{"compound": "La2Mg6Y", "space_group": "P6/mmm, #191", "method": "DFT (r2SCAN)", "ε_1 at 633 nm": -12, "ε_2 at 633 nm": 18}
{"compound": "BaGe2Pt3", "space_group": "C2/m, #12", "method": "DFT (r2SCAN)", "ε_1 at 633 nm": -4.7, "ε_2 at 633 nm": 13}
{"compound": "CuGaRhZr", "space_group": "F-43m, #216", "method": "DFT (r2SCAN)", "ε_1 at 633 nm": 6.7, "ε_2 at 633 nm": 10}
{"compound": "La2MgRh3Si4", "space_group": "P-4m2", "method": "DFT (r2SCAN)", "ε_1 at 633 nm": -2.7, "ε_2 at 633 nm": 13}
{"compound": "CV2", "space_group": "P-3m1, #164", "method": "DFT (r2SCAN)", "ε_1 at 633 nm": 9.8, "ε_2 at 633 nm": 29}
{"compound": "Br4LaRa", "space_group": "C2/c, #15", "method": "r2SCAN+rVV10", "ε_1 at 633 nm": 2.5, "ε_2 at 633 nm": 2.0}
{"compound": "Fe5Zn3", "space_group": "Cmmm, #65", "method": "DFT (r2SCAN)", "ε_1 at 633 nm": -8.7, "ε_2 at 633 nm": 21}
{"compound": "Ir3Nb2Ru3", "space_group": "Pmmm, #47", "method": "DFT (r2SCAN)", "ε_1 at 633 nm": 11, "ε_2 at 633 nm": 35}